Simulation summary

Calculations on O interstitial defect in a low-density amorphous InGaZnO4 network (5.53 g cm⁻³) (site of a peroxide dumbbell at defect charge 0, one O lying 1.87 Å from Ga and 1.95 Å from Zn, its partner 1.96 and 2.19 Å from two Zn atoms) with r2SCAN meta-GGA (remark: a learned potential made the glass; not checked against measurements, and a related check on crystals missed; the RPA puts such levels lower in energy; one site in one model; includes a lasting rearrangement of the glass) yield a (0/-2) CTL below the CBM of 0.90 eV.